r²SCAN run on Si DB backed by three O atoms near the Si(111)/SiO2 interface, distance from interface 2 into the amorphous SiO2: 4.8 Å (remark: one site in one model; shallow levels aren't counted) finished: stable charge across the gap of Si = 0.00 e